monoclinic ordered Hg0.5Zn0.5Se in Cm, No. 8, (010) surface plane, t_film = 4.1 Å | SG4 (remark: doubtful: it includes the strain energy of another functional's geometry) | γ_surf: 0.2 J/m^2